tetragonal Hf1 Pb2 Pt5 [I4/mmm, no. 139] / GGA-PBEsol (remark: doubtful: the cell and its end members may not have kept one structure) / energy of mixing from Hf3Pb and Pt3Pb in the Pm-3m structure: -180.1 meV/atom
tetragonal Hf1 Pb1 Pt2 [P4/mmm, no. 123] / BEEF-vdW (remark: doubtful: the cell and its end members may not have kept one structure) / energy of mixing from Hf3Pb and Pt3Pb in the Pm-3m structure: -333.3 meV/atom